At the DFT-r2SCAN level, LiAgSnCl6 (P-31c) shows an E_above_hull of 8 meV per atom, a cohesive energy per atom of 2.97 eV/atom, a theoretical density of 3.50 g/cm³ and a formation enthalpy with spin-orbit coupling of -1.248 eV/atom.

According to DFT-r2SCAN, Ca4PdAg2 (R-3m, no. 166) has a N_3d(EF) of Ca in states/(eV·Ca atom) of 0.47, a N_4d(EF) of Pd in states/(eV·Pd atom) of 0.061 and a N_4d(EF) of Ag in states/(eV·Ag atom) of 0.020.

According to DFT-r2SCAN, PtZnAl2 (Cmcm, no. 63) has a Pt 5d PDOS per atom integrated over occupied states of 9.1, a normalized first moment of the occupied Pt 5d projected density of states about EF of -4.47 eV, a Zn 3d PDOS per atom integrated over occupied states of 10, a normalized first moment of the occupied Zn 3d projected density of states about EF of -7.70 eV, an Al 3p PDOS per atom integrated over occupied states of 2.4 and a normalized first moment of the occupied Al 3p projected density of states about EF of -4.17 eV.

At the DFT-r2SCAN level, TiTa3Mn8 (P3m1, no. 156) shows a largest sphere-integrated spin magnetic moment of 2.77 μ_B.

According to DFT-r2SCAN, CaY5Rh6 (Immm, no. 71) has a bulk modulus K of 109 GPa.

At the DFT-r2SCAN level, Nb4Zn5 (I4/mmm) shows a density of states at the Fermi energy of 0.78 per eV per atom.

At the DFT-r2SCAN level, Sr3La(CN2)2F5 (Cm, no. 8) shows a DOS effective mass md* of the conduction band of 4.6 mₑ, an effective density of states in the conduction band at 300 K of 2.5e+20 cm^-3, an energy of the next conduction band above the lowest one of 0.06 eV, an effective mass of holes of 3.6 mₑ, a density of states effective mass of holes of 3.4 mₑ and a Nv at 300 K of 1.5e+20 cm^-3.

According to DFT-r2SCAN, Sr2Zn3In4Sn (P-4m2) has a worst-axis ρ0λ of 79.7 ×10⁻¹⁶ Ω m².

According to DFT-r2SCAN, Sc3PtAl3Ge2 (P-62m, no. 189) has an average interband contribution to Im(ε) in the 800–2500 nm range of 18.

At the DFT-r2SCAN level, Ba2AlSi (P21/m, no. 11) shows a worst-axis ρ0λ of 176 ×10⁻¹⁶ Ω m² and a transport spin polarization of 36 %.

At the DFT-r2SCAN level, CaSnN2 (I-42d) shows a DOS effective mass md* of the conduction band of 0.28 mₑ, an effective density of states in the conduction band at 300 K of 3.6e+18 cm^-3, an energy of the next conduction band above the lowest one of 2.83 eV, an effective mass of holes of 1.2 mₑ, a density of states effective mass of holes of 2.0 mₑ and a Nv at 300 K of 7.3e+19 cm^-3.

According to r2SCAN+U+rVV10 shifted to the HSE06 gap, Tl3Mn2SnBr9 (P-3m1) has a n(E ⊥ c) at 589 nm of 2.24 and an index of refraction for c-polarized light (589 nm) of 2.28.

At the r2SCAN+rVV10 level, γ-SeO2 (Pmc21, no. 26) shows an energy separation ΔE to the next valence band of 0.00 eV.

At the DFT-r2SCAN level, RbK2Mg3H9 (R-3m, no. 166) shows a conduction-band effective mass of 0.43 mₑ.

At the DFT-r2SCAN level, Mg2Pt2Zn3 (C2/m, no. 12) shows a bulk modulus K of 119 GPa.

At the DFT-r2SCAN level, Fe3RhIr2 (Cmmm) shows a shortest Fe–Ir bond length of 2.58 Å and a shortest Fe–Rh bond length of 2.58 Å.

At the DFT-r2SCAN level, CaRh4B (P6/mmm, no. 191) shows a N_3d(EF) of Ca in states/(eV·Ca atom) of 0.17, a N_4d(EF) of Rh in states/(eV·Rh atom) of 1.16 and a N_2p(EF) of B in states/(eV·B atom) of 0.19.

At the DFT-r2SCAN level, AgGa4Al (C2/c, no. 15) shows a L* (CIELAB colour) of 93, a CIE a* of 0.00, a CIELAB b* of 0.00 and a CIE 1976 a,b chroma of 1.

According to r2SCAN+rVV10, C14H8N6O2 (P21/c) has an E_above_hull of 385 meV per atom, a cohesive energy per atom of 5.29 eV/atom and a theoretical density of 1.66 g/cm³.

At the DFT-r2SCAN level, YSc2MgAu4 (R-3m, no. 166) shows a principal EFG component Vzz at the Mg site of -0.40 ×10²¹ V/m², a quadrupole asymmetry parameter for magnesium of 0.00, an absolute value of the nuclear quadrupole coupling constant of magnesium of 1.91 MHz and a Mg NQR frequency ν_NQR (highest line) of 0.572 MHz.

According to r2SCAN+rVV10, C12H36AlCl3O6S6 (R-3, no. 148) has a computed minimum direct band gap of 4.44 eV.

At the DFT-r2SCAN level, Rb2U3IrO12 (R-3m) shows a principal EFG component Vzz at the Rb site of 0.26 ×10²¹ V/m², a quadrupole asymmetry parameter for rubidium of 0.37, an absolute value of the nuclear quadrupole coupling constant of rubidium of 0.838 MHz and a Rb NQR frequency ν_NQR (highest line) of 0.429 MHz.

At the DFT-r2SCAN level, MnFe2InC (C2/m, no. 12) shows a stiffness coefficient c11 of 245 GPa, a stiffness coefficient c12 of 96.2 GPa, a stiffness coefficient c13 of 63.7 GPa, a stiffness coefficient c22 of 296 GPa, a stiffness coefficient c23 of 64.1 GPa and a stiffness coefficient c33 of 261 GPa.

At the r2SCAN+rVV10 level, MgSnAsP (Cc, no. 9) shows a stiffness coefficient c44 of 38.0 GPa, a stiffness coefficient c55 of 37.9 GPa, a stiffness coefficient c66 of 17.9 GPa, a stiffness coefficient c15 of -0.4 GPa, a stiffness coefficient c25 of 0.2 GPa and a stiffness coefficient c35 of -0.6 GPa.

At the DFT-r2SCAN level, CaNi2Sb2 (I4/mmm, no. 139) shows a density of states at the Fermi energy of 0.45 per eV per atom.

At the DFT-r2SCAN level, Ca2Cu5Al12 (R-3m, no. 166) shows an avg. Bader charge (Ca) of 1.32 e, an avg. Bader charge (Cu) of -1.16 e and an avg. Bader charge (Al) of 0.26 e.

According to DFT-r2SCAN, Y2ReC2 (Pnma, no. 62) has a L* (CIELAB colour) of 70, a CIE a* of 2, a CIELAB b* of -2 and a CIE 1976 a,b chroma of 3.

According to r2SCAN+SOC, WCo2Ni (I4/mmm, no. 139) has a magnetocrystalline anisotropy constant of 2.56 MJ/m³ and a magnetocrystalline energy of 0.37 meV per magnetic atom.

According to r2SCAN+rVV10, CsKSnI4 (I4mm, no. 107) has a DOS effective mass md* of the conduction band of 0.79 mₑ, an effective density of states in the conduction band at 300 K of 1.8e+19 cm^-3, an energy of the next conduction band above the lowest one of 0.00 eV, an effective mass of holes of 0.13 mₑ, a density of states effective mass of holes of 0.52 mₑ and a Nv at 300 K of 9.4e+18 cm^-3.

According to DFT-HSE06, tetragonal RbCrF3 perovskite (I4/mcm, no. 140) has a computed bandgap of 3.97 eV.

According to r2SCAN+U, Sr3VSi2O8 (P-3m1, no. 164) has a volume of 12.9 Å³ per atom.

At the r2SCAN+U shifted to the HSE06 gap level, MgMn4O4F6 (P1, no. 1) shows a lowest photon energy with direct absorption coefficient α_dir ≥ 1 μm⁻¹ of 3.59 eV, a computed onset energy in excess of the band gap Eg of 0.10 eV, a lowest photon energy with direct absorption coefficient α_dir ≥ 10 μm⁻¹ of 4.34 eV, a direct absorption coefficient at 589 nm of 0.00 per μm and an ideal solar cell efficiency for a 0.5 μm thick absorber with direct absorption only of 0.9 %.